MnIr2 (Cmcm), (110) surface
functional: DFT-r2SCAN
surface energy: 2.39 J/m2

(310) BiPO4 surface (I4_1/amd)
functional: DFT-r2SCAN
surface energy: 0.58 J/m2

(111) NaSiSe2 surface (P2/m)
functional: r2SCAN+rVV10
surface energy: 0.32 J/m2

(111) ordered Na0.125Li1.875O surface (F-43m)
functional: DFT-r2SCAN
surface energy: 0.47 J/m2

(310) Na3Ba2Th3F18 surface (Im-3m)
functional: r2SCAN+rVV10
remark: may be polar
surface energy: 0.81 J/m2

(10-12) Ho7Pt3 surface (P6_3mc)
functional: DFT-r2SCAN
surface energy: 1.13 J/m2

ZrOsIrAl (F-43m), (111) surface
functional: DFT-r2SCAN
remark: may be polar
surface energy: 2.91 J/m2

Na2Ca6Mn8H3Si15BO45 (P1), (010) surface
functional: r2SCAN+U
surface energy: 0.77 J/m2

(111) Y5Ag2 surface (C2/c)
functional: DFT-r2SCAN
surface energy: 1.12 J/m2

(11-1) Ba7Bi2Te4 surface (P1)
functional: r2SCAN+rVV10
surface energy: 0.49 J/m2

(100) B4AsP3 surface (Pmn2_1)
functional: DFT-r2SCAN
surface energy: 1.61 J/m2

Cd15Zn16AlPTe31 (Cm), (100) surface
functional: DFT-r2SCAN
surface energy: 0.28 J/m2

(211) Cu3AsS4 surface (P-43m)
functional: r2SCAN+rVV10
surface energy: 0.09 J/m2

(11-20) BaSrTeSe surface (R3m)
functional: r2SCAN+rVV10
surface energy: 0.75 J/m2

AcSnGe (I41md), (107) surface
functional: DFT-r2SCAN
surface energy: 0.57 J/m2

(001) n = 3 Ruddlesden-Popper Ca4Ti3O10 surface
functional: DFT-r2SCAN
surface energy: 0.92 J/m2